First-principles data

Q: What does r2SCAN+rVV10 and r2SCAN give for 3R-molybdenum(IV) selenide in R3m?
A: The single-crystal elastic constant C11 is 186 GPa, the single-crystal elastic constant C12 is 46.7 GPa, the single-crystal elastic constant C13 is 14.2 GPa, the single-crystal elastic constant C33 is 43.1 GPa, the single-crystal elastic constant C44 is 14.9 GPa and the single-crystal elastic constant C14 is 3.7 GPa.

Task: estimate the HSE06 + spin-orbit coupling result for electrons in Ag3Ga3SiSe8 in P-4.
Answer: Seebeck coefficient (1e+18 cm⁻³ doping, 300 K) -268 uV/K, Seebeck coefficient (1e+19 cm⁻³ doping, 300 K) -103 uV/K and Seebeck coefficient (1e+20 cm⁻³ doping, 300 K) -27 uV/K

Task: estimate the DFT-r2SCAN result for NbO(AsO₄) in P4/n.
Answer: √⟨u²⟩ per Cartesian component for Nb at 0 K 0.032 angstrom, √⟨u²⟩ per Cartesian component for As at 0 K 0.034 angstrom and √⟨u²⟩ per Cartesian component for O at 0 K 0.059 angstrom

Q: What does r2SCAN + spin-orbit coupling give for positive charge carriers (holes) in Ca₂BiSbO₆ in R3?
A: The maximum PF/τ at room temperature is 22 ×10¹⁰ W/(m K² s), the maximum PF/τ at 600 K is 30 ×10¹⁰ W/(m K² s) and the maximum PF/τ at 900 K is 30 ×10¹⁰ W/(m K² s).